First-principles data

According to vdW-DF-cx, a neutral Sn-on-Hf antisite defect in Hf2CSn MAX phase (space group P6_3/mmc, hexagonal) (32-atom cell) has a density of states within about 0.4 eV of the Fermi level of 0.346 states/eV per atom.